Simulation summary

| Formula | Symmetry | System | experiment | Theory | Result |
|---|---|---|---|---|---|
| gallium(III) sulfide (Ga2S3) | I41md | - | Ga2S3 (Cc): band gap 3.2 eV | r2SCAN | theoretical band gap 3.11 eV |
| AlIn4P3Sb2 | I-4m2 | - | - | PBEsol | frequency of the lowest Γ-point optical mode (negative values denote imaginary frequencies) 40.39 cm^-1 |
| Bi2O9Si3 | P63/m | - | - | TASK | orientationally averaged effective hole mass (harmonic average) 2.193 mₑ |
| CsRbAgBi | Ama2 | - | - | HSE06 | bulk elastic modulus 13 GPa |
| La2Mg5Si3 | P4mm | - | - | r2SCAN+D4 | E_form -0.43 eV/atom |
| C4Cl4S3 | P-1 | at 1.5 GPa | - | HSE06+D3(BJ) | theoretical Eg^dir 3.023 eV; orientationally averaged effective hole mass (harmonic average) 3.478 mₑ |
| C2InSiTi4 | P-6m2 | - | - | LDA | E_form -0.83 eV/atom |
| Cu3Fe6Ir2Pd | P4/mmm | - | - | PBEsol | V/N 12.1 A^3/atom |
| ordered Mg0.75Cd0.25F2 | Cmmm | (100) plane strained biaxially by +3% | - | r2SCAN | conduction-band effective mass 0.59 mₑ |
| BiGa2Mg5 | I4/mmm | (001) plane strained biaxially by +0.8% | - | r2SCAN | relative change in the (001) interplanar spacing -0.670 % |
| CdSn4Te5 | I4 | same cell size and shape as Sn4GeTe5 | - | HSE06 | theoretical band gap 0.00 eV |
| ordered Cd0.6Mg0.4Te | R3m | - | - | LDA | conduction-band effective mass 0.08 mₑ |
| Ag4BaSn | F-43m | - | - | PBEsol | isotropic shear modulus μ (Hill approximation) 26.00 GPa; E_Hill 69.57 GPa; elastic tensor component C11 96.26 GPa; elastic tensor component C12 59.17 GPa; elastic tensor component C44 32.60 GPa; polycrystalline Poisson's ratio ν (Hill average) 0.338 |
| F6PtZn | P-31c | - | - | HSE06 | E_form -1.86 eV/atom |
| Ag2Co2O6Te | C2/m | - | - | r2SCAN+rVV10 | maximum site-projected spin moment 2.668 μ_B |
| Au5FePtRu | Pmm2 | - | - | SOGGA | V/N 15.5 A^3/atom |